First-principles data

According to r2SCAN, Nb<sub>2</sub>Si<sub>2</sub>W (P4/mbm, #127) has an a-axis length of 6.582 angstrom, a cell parameter along the c axis of 3.526 angstrom, a theoretical density of 9.258 g cm⁻³, an average nearest-neighbor distance ⟨d<sub>NN</sub>⟩ of 2.511 angstrom and a shortest interatomic contact of 2.421 angstrom. According to r2SCAN, a selenium substitutional on phosphorus (Se<sub>P</sub>) (site 1 of 6) in Al<sub>3</sub>In<sub>4</sub>P<sub>6</sub>Sb (P1, #1) (1 in 12) has an a-axis length of 4.153 angstrom, a cell length b of 7.075 angstrom, a cell parameter along the c axis of 12.42 angstrom, an avg. dopant–NN distance (4 neighbors) of 2.627 angstrom and a volumetric strain based on volume per atom of 1.558 %. According to r2SCAN, CrMn<sub>3</sub>V<sub>4</sub> (P4/mmm, #123) has an a-axis length of 2.862 angstrom and a cell parameter along the c axis of 11.48 angstrom. According to r2SCAN, O<sub>7</sub>WY<sub>3</sub> (C222<sub>1</sub>, #20) has an a-axis length of 7.517 angstrom, a cell length b of 10.45 angstrom and a cell parameter along the c axis of 7.421 angstrom. At the r2SCAN level, a zinc substitutional on palladium (Zn<sub>Pd</sub>) (site 2 of 2) in AgPd<sub>4</sub>Ti<sub>3</sub> (Pmma, #51) (1 in 16) shows an a-axis length of 9.131 angstrom, a cell length b of 5.670 angstrom, a cell parameter along the c axis of 4.779 angstrom, an avg. dopant–NN distance (12 neighbors) of 2.795 angstrom and a volumetric strain based on volume per atom of -0.057 %. According to HSE06, Al<sub>2</sub>GaP<sub>3</sub> (C222<sub>1</sub>, #20) has an a-axis length of 5.472 angstrom, a cell length b of 16.42 angstrom, a cell parameter along the c axis of 5.474 angstrom, a theoretical density of 2.925 g cm⁻³, an average nearest-neighbor distance ⟨d<sub>NN</sub>⟩ of 2.369 angstrom and a shortest interatomic contact of 2.369 angstrom. According to r2SCAN, a bismuth substitutional on mercury (Bi<sub>Hg</sub>) in CdHgSTe (I2<sub>1</sub>2<sub>1</sub>2<sub>1</sub>, #24) (1 in 8) has an a-axis length of 6.327 angstrom, a cell length b of 6.300 angstrom, a cell parameter along the c axis of 12.45 angstrom, an avg. dopant–NN distance (4 neighbors) of 2.877 angstrom and a volumetric strain based on volume per atom of 2.357 %. According to r2SCAN, Cd substituting for Ag (site 3 of 4) in Ag4Zn8Ga (Pmm2) (6.25% Cd) has an a-axis length of 2.799 angstrom, a cell length b of 4.358 angstrom, a cell parameter along the c axis of 16.92 angstrom, an avg. dopant–NN distance (12 neighbors) of 2.796 angstrom and a volumetric strain based on volume per atom of 0.571 %. At the r2SCAN level, a silver substitutional on platinum (Ag<sub>Pt</sub>) in AsLaPt (P6<sub>3</sub>/mmc, #194) (1 in 8) shows an a-axis length of 4.376 angstrom, a cell parameter along the c axis of 8.234 angstrom, an avg. dopant–NN distance (3 neighbors) of 2.560 angstrom and a volumetric strain based on volume per atom of 0.833 %. According to r2SCAN, Au<sub>4</sub>CaIn<sub>2</sub>Mg (R-3m, #166) has an a-axis length of 4.746 angstrom, a cell parameter along the c axis of 24.95 angstrom, a theoretical density of 11.07 g cm⁻³, an average nearest-neighbor distance ⟨d<sub>NN</sub>⟩ of 2.838 angstrom and a shortest interatomic contact of 2.750 angstrom. At the r2SCAN level, Pb substituting for Si in Ca2Pd6Si (R-3m) (1 in 4) shows an a-axis length of 5.790 angstrom, a cell parameter along the c axis of 16.81 angstrom, an avg. dopant–NN distance (6 neighbors) of 2.604 angstrom and a volumetric strain based on volume per atom of 3.436 %. At the r2SCAN level, a tellurium substitutional on sulfur (Te<sub>S</sub>) in CdHg<sub>2</sub>S<sub>2</sub>Se (Cmc2<sub>1</sub>, #36) (1 in 12) shows an a-axis length of 12.79 angstrom, a cell length b of 7.383 angstrom, a cell parameter along the c axis of 6.973 angstrom, an avg. dopant–NN distance (4 neighbors) of 2.784 angstrom and a volumetric strain based on volume per atom of 1.809 %.